| formula | symmetry | method | density [g/cm³] | mean distance to the nearest neighbour [Å] | lattice constant a [Å] | lattice constant c [Å] | mean distance from the Bi site to its 9 nearest neighbours [Å] |
|---|---|---|---|---|---|---|---|
| tetragonal Bi$_2$Ba$_5$OTe | P4/mmm, tetragonal | HSE | 5.860 | 3.170 | 5.238 | 12.89 | 3.734 |